Task: estimate the r2SCAN meta-GGA result for Pd5Pt5Al2 in C2/m.
Answer: formation energy per atom -0.47 eV atom⁻¹

Q: What does r2SCAN+U give for CuMnTe4O10 in P42/nbc?
A: The formation energy per atom is -1.27 eV atom⁻¹.

Task: estimate the r2SCAN meta-GGA result for CsTlW2O8 in P-3m1.
Answer: formation energy per atom -2.00 eV atom⁻¹

Task: estimate the r2SCAN+rVV10 result for CuNb4Te2Se6 in C2/m.
Answer: formation energy per atom -0.81 eV atom⁻¹

Q: What does r2SCAN+rVV10 give for GeI2 in R-3m?
A: The formation energy per atom is -0.31 eV atom⁻¹.
In the lab, GeI2 (P-3m1) shows a formation enthalpy of -88.002 kJ/mol (298 K).

Q: What does r2SCAN meta-GGA give for Rh3Cu in I4/mmm?
A: The formation energy per atom is 0.03 eV atom⁻¹.

Q: What does r2SCAN meta-GGA give for hcp Zn in P63/mmc?
A: The formation energy per atom is 0.00 eV atom⁻¹.

Task: estimate the r2SCAN meta-GGA result for Y3CuAu2 in P-3m1.
Answer: formation energy per atom -0.69 eV atom⁻¹

Task: estimate the r2SCAN meta-GGA result for PdAgSn2 in P-3m1.
Answer: formation energy per atom -0.21 eV atom⁻¹

Task: estimate the r2SCAN+rVV10 result for Na6ZnBr6Cl2 in Fm-3m.
Answer: formation energy per atom -1.71 eV atom⁻¹

Task: estimate the r2SCAN+rVV10 result for C26H24CoF2N8O10 in P-1.
Answer: formation energy per atom -0.42 eV atom⁻¹

Task: estimate the r2SCAN meta-GGA result for FeCo2Pt5 in Pbam.
Answer: formation energy per atom -0.20 eV atom⁻¹

Task: estimate the r2SCAN meta-GGA result for ZrPt2 in Pnma.
Answer: formation energy per atom -1.09 eV atom⁻¹

Task: estimate the r2SCAN meta-GGA result for K2Te2O5 in P21/c.
Answer: formation energy per atom -1.49 eV atom⁻¹

Q: What does r2SCAN meta-GGA give for CuInZrTe2S in Cmcm?
A: The formation energy per atom is -0.79 eV atom⁻¹.

Task: estimate the r2SCAN meta-GGA result for NaPdNp2Se4 in Cmcm.
Answer: formation energy per atom -1.51 eV atom⁻¹